Computed values

crystal & symmetry & method & result \\
\hline
V$_{4}$SiTe$_{4}$S$_{4}$ & F-43m & r2SCAN & occupied Te 5p band centre relative to the VBM -2.87 eV; number of electrons in occupied 3p states per S atom 4.5; occupied S 3p band centre relative to the VBM -3.42 eV \\
CsTl$_{2}$MoCl$_{6}$ & P2$_{1}$/c & r2SCAN+U+rVV10 & occupied Mo 4d band centre relative to the VBM -2.88 eV; number of electrons in occupied 3p states per Cl atom 5.5; occupied Cl 3p band centre relative to the VBM -2.57 eV \\